## K₄VBr₆ (R-3c, No. 167)
HSE results
maximum absolute local magnetic moment on V (atomic-sphere integration): 2.61 μB